ordered SrTe0.25Se0.75 in Pm-3m was studied in PET-OMAD-S (machine-learned potential), where its B0 equals 46 GPa.
Within PET-OMAD-S (machine-learned potential), Hf2CN in P4/mmm is found to have a B0 of 246 GPa.